Task: estimate the r²SCAN on r²SCAN+rVV10 geometries result for a surface Rh atom (bonded to 9 Rh, and to 2 C of the adsorbate; 0.2 Å above the adsorbate-free surface's top heavy atom; one of 2 alike) beside the adsorbed product of the step RuCp2 → Ru(C5H5)* + C5H5* on bare Rh(111) (coverage 1.01 per nm²) (remark: the product may have lower forms).
Answer: ground-state partial charge on Rh from Bader analysis 0.07 e and Rh Bader charge (core-hole state, incl. hole charge) -0.06 e